Within r2SCAN shifted to the HSE06 gap, AgCl6MgRh (P-31c, trigonal) is found to have an ordinary-ray index of refraction at a wavelength of 589 nm of 2.19 and a refractive index at 589 nm for light polarized along c of 2.20.